{"compound": "orthorhombic Sn3KAs3", "space_group": "Pnma, #62", "method": "the study of doping limits (r²SCAN+rVV10, against HSE06's band edges)", "EC − EF at the n-type doping limit [eV]": -0.15, "p-type dopability limit above the valence band edge [eV]": -0.53}
{"compound": "rhombohedral InZnAsTe", "space_group": "R3m, #160", "method": "the study of doping limits (r²SCAN+rVV10, against HSE06's band edges)", "EC − EF at the n-type doping limit [eV]": -0.10, "p-type dopability limit above the valence band edge [eV]": 0.06, "doping limit (lesser of n-type and p-type) [eV]": -0.10}